DFT results

Compound; Case; Functional; Remark; Smallest bonded Si–H distance [Å]; Length of the longest silicon–hydrogen bond [Å]; Smallest bonded Si–N distance [Å]; Length of the longest silicon–nitrogen bond [Å]; Minimum Si–Ni bond distance to the substrate [Å]; Longest Si–Ni bond length to the surface [Å]
pristine NiSi(010) in the Pnma setting with b as the smallest lattice parameter; Si atom (bonded to 2 H and 2 N, and to 2 Ni of the surface) of intact adsorbed SiH2(NHtBu)2, at a coverage of 0.44/nm²; r2SCAN+rVV10; "the thin slab distorts; the surface is metastable, as it has a lower form"; 1.61; 1.68; 1.70; 1.89; 2.24; 2.32